We ran MACE-MPA-0 (machine-learned potential) on HfNbO4 (P21/c) (remark: without LO-TO splitting) and found that its highest Γ-point phonon frequency is 626 1/cm.

When AgMgZn2 (Fm-3m) (external pressure of 12 GPa) is calculated with PBEsol (remark: without LO-TO splitting), the highest Γ-point phonon frequency is 296 1/cm.